r2SCAN predicts that orthorhombic TiV4WB2 [Amm2] has a formation energy of -0.43 eV per atom.

r2SCAN+rVV10 predicts that Cs(111) on Mo2N(100), lattice match 2 has a work of separation (WoS) of 0.803 J/m2, a shortest interfacial contact distance of 3.08 angstrom and a Φ(Cs) − Φ(Mo2N) of -2.03 eV.

r2SCAN gives triclinic LaBN2 [P-1] a formation energy of -1.56 eV per atom.

r2SCAN+rVV10 with HSE06 band edges gives CaO(100) on ScAlO3(100) a valence-band offset (CaO minus ScAlO3) of 1.11 eV and a conduction-band offset (CaO minus ScAlO3) of -0.116 eV.